DFT results

compound & symmetry & system & theory & remark & substitution energy [eV] \\
\hline
La$_2$PdAu$_3$Ge$_4$ & P$\bar{4}$m2, tetragonal & Al-on-Ge substitution ($\mathrm{Al_{Ge}}$) (site 2 of 3), 1 in every 16 substituted & PET-OMAD-S (machine-learned potential) & - & -0.51 \\
KAsSe$_2$ & Cc, monoclinic & Cl-on-Se substitution ($\mathrm{Cl_{Se}}$) (site 2 of 4), 1 in every 16 substituted & PBEsol & - & -0.22 \\
CdZn3S3Te & P3m1 & Cu substituting for Cd (next to 1 S and 3 Te), 1 in 6 & HSE06 & doubtful: it includes the strain energy of another functional's geometry & -0.14 \\
Mg$_3$CdZn$_2$O$_6$ & Pmm2, orthorhombic & Hg-on-Zn substitution ($\mathrm{Hg_{Zn}}$) (site 1 of 2), 1 in every 8 substituted & r2SCAN+rVV10 & doubtful: it includes the strain energy of another functional's geometry & 2.92 \\